First-principles data

## ordered Sn0.25Ge0.75SeS [P1]
DFT-LDA results
electron effective mass m*: 0.60 m_e

## Tl4KBr5 [Immm], Se_Br center (site 1 of 3), 1 out of 15
DFT-LDA results
substitutional energy: 2.56 eV

## Pt5Ba2Si [I4mm], Pb_Si center, 1 out of 4
r2SCAN+rVV10 results
average DOS within approximately ±0.4 eV of the Fermi level: 0.340 states/eV per atom

## ZnPbTe2 [P3m1], two-dimensional crystal, 1-layer
HISS+SOC results
electron effective mass m*: 0.16 m_e

## ordered Sn0.5Ge0.5Sb2Te4 [C2/m], two-dimensional crystal, 1-layer
r2SCAN+rVV10 results
electron effective mass m*: 0.10 m_e

## Ca3Pd2Au7 [C2/m], (100) surface, 4.5 Å film
DFT (PBEsol) results
surface energy γ: 1.02 J m-2

## Sc3GeTe2 [Fddd]
DFT (PBEsol) results
lowest optical-branch frequency at the BZ center (negative for an imaginary mode): 52.40 1/cm

## Al2Cu3Ni3 [P3m1], Sn_Al center (next to 6 Al and 6 Cu), dopant: Sn, 25%
r2SCAN meta-GGA results
cell parameter a: 2.688 Å
c lattice constant: 16.17 Å
mean dopant-site bond length (CN = 12): 2.798 Å
volumetric strain based on volume per atom: 6.409 %